First-principles data

formula  space group  case  method  remark  result
HfZrO4  Pc  Al on Hf's site next to La on Hf's site, polar orthorhombic phase, Hf and Zr in alternate (001) planes, charge -1, spin 1/2, about C1 symmetry, nucleus: Al with 6 O at 1.88 to 2.02 Å, part of the defect, 1.88 Å from the atom with the most spin  PBEsol on HSE06 geometries  this charge is never the stable one; the isotropic part lacks core polarization  ²⁷Al isotropic hyperfine coupling constant -23.9 MHz; ²⁷Al dipolar hyperfine coupling b (A_∥ = a_iso + 2b) 0.88 MHz
α-Al2O3  R-3c  interstitial Al, net spin 1 μB at charge 0 and 0 μB at charge -1, in a metastable form at charge -1  HSE  a lower electronic state was found; such energies were too low in their lab check  vertical defect-to-conduction-band transition energy, initial charge -1 2.16 eV; vertical emission energy for radiative hole capture at charge state -1 5.96 eV
clean Mo(110)  -  band of the N-C stretch of CH2 bonded to two Mo and N (mixed with the N-C stretch of CH3 bonded to N; one mode per cell) at the reacting site after the step NMe2* → MeN=CH2* + H* (earlier: NMe2 is adsorbed alone), cell area 1.1 nm²  r2SCAN+rVV10  such values missed their lab check in r2SCAN+rVV10; the product may have lower forms  harmonic wavenumber 885 cm⁻¹
clean Cu(100)  -  F atom (in FN; bonded to N) of reacted NF3 (split into FN (on Cu) and 2 × F (on Cu)), surface coverage 0.99 nm⁻²  RPBE ΔSCF on r2SCAN+rVV10 geometries  not checked against measurements; other products may be lower  F 1s binding energy shift relative to F bonded to N in gas-phase NF₃ (work function of the adsorbate-free surface added) -6.53 eV
amorphous 1:1:2 indium-gallium-zinc oxide  -  Zn atom (bonded to 4 O; 3.53 Å from the defect) at an O vacancy (charge +2; the missing O was bonded to 2 In and 1 Ga; nearest metals In at 2.3 Å, In at 2.3 Å, Ga at 3.2 Å, Ga at 3.3 Å and Ga at 3.3 Å)  r²SCAN  such values missed their lab check; a learned potential made the glass; includes a lasting rearrangement of the glass  zinc-67 quadrupolar coupling C_Q 27.5 MHz; electric-field-gradient (EFG) asymmetry η 0.47
aminated monoclinic HfO2(001), with 3.8 bridging NH2 and 3.8 bridging OH per nm²  -  surface O atom (bonded to 2 Hf, and to Mo of the adsorbate; 0.1 Å below the adsorbate-free surface's top heavy atom) beside intact adsorbed MoF6, coverage 0.95 per nm²  r2SCAN ΔSCF on r2SCAN+rVV10 geometries  its lab check passed, but had no case like this; the surface is metastable, as it has a lower form; at best metastable, as a reacted form is lower  ΔBE_initial(O 1s) vs. substrate peak 1.48 eV
tetragonal Al₃Ru₂  I4/mmm, #139  bismuth diffusing by the vacancy mechanism, from substitutional Bi on the Ru sublattice plus an Ru vacancy, the most stable pair having Bi on an Al site  r²SCAN  not checked against measurements; the host rearranges differently round the pair and the lone vacancy  solute–vacancy binding energy (positive = attractive) 0.74 eV
amorphous GeSe2  -  one CO2 molecule, at one cell's lowest site, centred 3.15 Å from the nearest atom of the undisturbed glass, closest contact C to Se 3.34 Å  r2SCAN+rVV10  not checked against measurements; a learned potential made the glass  solution energy (relative to the free gas, negative if bound) -0.37 eV; zero-point correction to the dissolution energy 0.02 eV
reaction Ru(dmpd)2* → Ru(dmpd)* + dmpd* on Ru(10-11)  -  dmpd: 2,4-dimethylpentadienyl  rev-vdW-DF2  this method puts whole depositions too far uphill  ΔE of reaction with adsorbates at infinite separation -3.90 eV
non-crystalline HfO₂ on top of a single MoS₂ monolayer  -  S atom (bonded to 3 Mo at 2.35 to 2.37 Å; 3.1 Å from the defect's centre; 1.5 Å into the monolayer MoS2 from the other interface) at an S vacancy (charge -1; spin moment 1 μB; 1.5 Å into the monolayer MoS2 from the interface) in a stack  HSE06 ΔSCF on HSE06+D3(BJ) geometries  atoms' shifts narrowly missed their lab check; one small model of the interface; the mean of any spin-split line  S 2p chemical shift relative to the same atom in the absence of the defect -0.49 eV
amorphous Ga-Zn oxide (Ga:Zn = 1:5)  -  Zn atom (bonded to 4 O at 1.94 to 2.03 Å), defect-free, quenched sample 4  HSE06 on r2SCAN geometries  such values missed their lab check; a learned potential made the glass  zinc-67 quadrupolar coupling C_Q 18.5 MHz
amorphous oxide of In and Ga in the atomic ratio 3:1  -  H atom (neighbours In at 1.97 Å (which has 5 O), In at 2.00 Å (5 O); nearest O at 2.77 and 2.78 Å) at an O vacancy holding one H (charge +1; as H on metal; the missing O was bonded to 3 In; nearest metals In at 2.2 Å, In at 2.5 Å, In at 2.6 Å, In at 2.8 Å and Ga at 3.0 Å)  HSE06 on r2SCAN geometries  such values missed their lab check, which had only other elements; a learned potential made the glass  ²H quadrupole coupling C_Q (eQV_zz/h) 0.038 MHz; electric-field-gradient (EFG) asymmetry η 0.39
monoclinic ZrO₂  P2₁/c, #14  Tc_Zr center, charge -1, spin 1, about C1 symmetry, nucleus: Tc with 6 O at 2.00 to 2.22 Å, part of the defect and with the most spin  r2SCAN on HSE06 geometries  transition-metal guests' couplings missed their lab check; the orbital term is left out, and may be large  a_iso for technetium-99 -357 MHz; ⁹⁹Tc dipolar hyperfine constant b (A∥ = a + 2b) 68.2 MHz
gaseous MnCp(C2H4)(CO)2⁺  -  doublet, cation of: dicarbonyl(cyclopentadienyl)(ethylene)manganese  ωB97X-D3(BJ)  -  Hirshfeld charge on Mn 0.14 e; Hirshfeld charge on the Cp ligand 0.37 e; sum of Hirshfeld atomic charges over the ethylene ligand 0.23 e; lowest Hirshfeld charge on any carbonyl ligand 0.11 e; max. signed Hirshfeld charge on one CO ligand 0.15 e; Hirshfeld atomic spin population of manganese 0.99
amorphous In-Zn oxide (In:Zn = 1:3)  -  Zn atom (bonded to 4 O; 2.34 Å from the defect) at interstitial H (charge +1; as a hydroxyl; nearest metals Zn at 2.3 Å, Zn at 2.5 Å, In at 2.8 Å, In at 2.8 Å and In at 3.0 Å)  LAK on r2SCAN geometries  such values missed their lab check; a learned potential made the glass; includes a lasting rearrangement of the glass; the sign means little, as η is near 1  zinc-67 quadrupolar coupling C_Q 11.7 MHz
HfB2  P6/mmm  dissolved Pt, rich limits set by the pure elements or spontaneous vacancies, ignoring other compounds  PBEsol on r2SCAN geometries  the same calculation in r2SCAN missed its lab check; may not be converged with the cell's size; this route is in doubt  equilibrium activation energy for diffusion by the Hf vacancy mechanism, relative to its most stable site (Hf-rich limit) 12.90 eV; activation energy for Hf-vacancy-mediated diffusion at equilibrium under B-rich conditions, referenced to the most stable site 6.41 eV
decomposition of adsorbed CCCHCC to adsorbed CCHCC and adsorbed atomic carbon on Al/Ru-terminated RuAl(110)  -  -  rev-vdW-DF2  this method missed its lab check  reaction barrier measured from the adsorbed reactant 1.62 eV
a shorted capacitor of polar (Pca21) Hf0.5Zr0.5O2 (001) between W(110) electrodes  -  8 cation planes thick, ordered alloy, bcc W strained to fit the film, abrupt single-domain model, polarization counted from cubic fluorite, with W in place of all the outermost cations and 1 O added for each outermost cation at its top interface  TASK on r2SCAN+rVV10 geometries  not checked against measurements; such voltages were far off in lab checks, mostly with the wrong sign  top-minus-bottom electron barrier asymmetry at D = 0, expressed as a voltage 0.33 V
bare TiN(100)  -  one impact of a neutral 15 eV Ar atom, incident along the normal, aimed at a point 0.1 Å from the middle of the widest gap between the top atoms, on a line that passes 1.40 Å from N at the top and 1.58 Å from N at the top, slab at 0 K, depths below the host's highest atom, negative above it  r2SCAN molecular dynamics  one trajectory, not a mean  potential energy change at 1.3 fs -0.03 eV; potential energy change at 8.9 fs -0.03 eV; potential energy change at 16.6 fs 0.23 eV; potential energy change at 24.4 fs 1.85 eV; potential energy change at 33.4 fs 6.91 eV; potential energy change at 38.3 fs 9.39 eV
α-cristobalite SiO₂(101) slab carrying 4.9 OCH₃ per nm² of surface  -  surface O atom (bonded to Si, and to Ga of the adsorbate; 1.3 Å below the adsorbate-free surface's top heavy atom) beside reacted GaMe3 (split into C2H6Ga (on O) and C2H6 (with CH3 from the slab, with no bond to the surface)), surface coverage 0.61 nm⁻²  r2SCAN ΔSCF on r2SCAN+rVV10 geometries  its lab check passed, but had no case like this; other products may be lower  BE(O 1s) relative to E_vac of the surface prior to adsorption (single-line experimental calibration) 535.25 eV; O 1s relative binding energy (substrate line set to zero) -1.60 eV; ΔBE_initial(O 1s) vs. substrate peak -1.19 eV; final-state component of the O 1s CLS (referenced to the substrate line) -0.41 eV
gas-phase ligand exchange Ga(CH3)3 + Si(CH3)3(N(CH3)2) → Ga(N(CH3)2)(CH3)2 + Si(CH3)4  -  -  transition-state theory with Eckart tunneling on PBE0-D3(BJ)//ωB97X-D3(BJ)  not checked against measurements  log10 rate constant (cm3 molecule-1 s-1, 100 °C, high-P limit) -33.4; log10 rate constant (cm3 molecule-1 s-1, 200 °C, high-P limit) -30.0; log10 rate constant (cm3 molecule-1 s-1, 300 °C, high-P limit) -27.7; log10 rate constant (cm3 molecule-1 s-1, 400 °C, high-P limit) -26.1
solid Al2(C5H10N)2(Me)4 (C5H10N has SMILES [NH-]C1CCCC1)  -  molecular solid, SG P41212, 4 f.u./primitive cell  rev-vdW-DF2  this method missed its lab check on differences between like compounds; melting and decomposition are ignored; this method overstates metal-organics' vapor pressures, on average over tenfold; this functional's sublimation energies depend on the pseudopotentials  log10 of the vapor pressure in Pa at 25 °C -3.8; log10 of the vapor pressure in Pa at 100 °C 0.5; log10 of the vapor pressure in Pa at 150 °C 2.6; log10 of the vapor pressure in Pa at 200 °C 4.1; sublimation temperature T_sub at a vapour pressure of 1 mmHg 411 K
scission of the germanium–oxygen bond in GeF₃-OSiH₃ (a molecular model for the oxide of SiGe) by HF in water  -  3 additional explicit water molecules, 1 M etchant, associative mechanism  PBE0-D3(BJ)/SMD//B3LYP-D4  this method missed its lab check; the change with temperature is unreliable  log10 of the Eyring rate constant per bond (s⁻¹) at 80 °C and 1 M etchant 6.7
gas-phase formation of WO(CH₃)F₃ and Ga(CH₃)₂F from WOF₄ and Ga(CH₃)₃ via ligand exchange  -  -  PBE0-D3(BJ)//ωB97X-D3(BJ)  not checked against measurements  298 K reaction enthalpy 5.2 kJ mol⁻¹
cleavage of the Si–Br bond in the Si(SiH₃)₃–Br cluster model of halogen-etched silicon by HF₂⁻ in aqueous solution  -  2 additional explicit water molecules, 1 M etchant, associative mechanism  ωB97M-V/C-PCM//B3LYP-D4  this method missed its lab check  ΔG of the reactant complex vs. separated reactants (25 °C) 18.5 kJ mol⁻¹; ΔG(separated reactants → intermediate adduct) at 25 °C -29.0 kJ mol⁻¹; Gibbs free energy of the product complex relative to the separated reactants at 25 °C -37.2 kJ mol⁻¹
P42/nmc tetragonal ZrO₂ containing 3.12% calcium and 3.12% tungsten on the metal sites  -  σ = 0, single SQS configuration, Zr₃₀CaWO₆₄  GGA-PBEsol  the same calculation in r2SCAN+rVV10 missed its lab check  average low-frequency dielectric constant at constant strain 47.4; smallest principal static relative permittivity, strain-clamped 22.9; middle principal static relative permittivity at fixed strain 55.2; maximum principal static dielectric constant, strain-clamped 64.2
hydroxylated rutile SnO2(110), with 4.7 terminal OH and 4.7 bridging OH per nm²  -  ordered monolayer of the silanetriol C18H40O3Si (O-H* + R-Si(OH)3 → O-Si(OH)2R* + H2O, R = octadecyl), 3.11 molecules per nm², 2 per cell  optB88-vdW on rev-vdW-DF2 geometries  not checked against measurements; sensitive to the slab's thickness; the silanes aren't cross-linked  energy of reaction per attached molecule starting from the unfunctionalised substrate and the gas (negative if downhill) -2.58 eV
clean Nb(110)  -  ordered monolayer of the phosphonic acid C4H11O3P (R-PO(OH)2 → RPO3H* + ½ H2, R = butyl)  r2SCAN+rVV10 on rev-vdW-DF2 geometries  this kind of calculation missed its lab check  SAM packing density with the lowest energy per adsorbate (3.72 vs 4.34 vs 5.21) 4.34 molecules/nm²
cubic diamond (C)  -  Au_C center, charge +2, spin 1/2, about C3v symmetry, nucleus: C with 4 C at 1.52 to 1.54 Å, 3.64 Å from the atom with the most spin, mean of 3 alike  DD-PBE0 on HSE06 geometries  -  isotropic ¹³C hyperfine coupling constant 7.42 MHz; dipolar ¹³C hyperfine coupling constant T (A∥ = a_iso + 2T) 1.55 MHz; spin-up minus spin-down electron count in the atom's Voronoi cell 0.010 electrons
PbS  Fm-3m  cleavage on the (111) plane, cut between atomic planes 1.73 Å apart, with Pb outermost on one side and S on the other  HSE06 on r2SCAN geometries  not checked against measurements; may depend on the slab's thickness; may be of another magnetic state  relaxed W_sep (1×1 cell, total for the two surfaces) 2.13 J/m2
reaction Rh(hfac)(CO)2* → Rh(CO)2* + hfac* on Rh(211) precovered with 10.1 H per nm²  -  1.78 nm² cell, hfac: hexafluoroacetylacetonate  r2SCAN+rVV10//rev-vdW-DF2  the same calculation in rev-vdW-DF2 missed its lab check on clean surfaces' barriers; the barrier may be far too high, as the path may not begin at the reactant's lowest pose; DFT didn't follow the whole path; the slab's lower magnetic state isn't used  reaction barrier measured from the adsorbed reactant 1.17 eV; transition-state energy relative to the gas-phase reactant -2.69 eV
ZnSe  -  Auᵢ center, μ_i = μ_i(pure element) for every species  r2SCAN with HSE06 band edges  a lower state may be missing; not checked against measurements  formation energy for E_F in the middle of the band gap 2.09 eV; most stable charge state with the Fermi level at midgap 1 e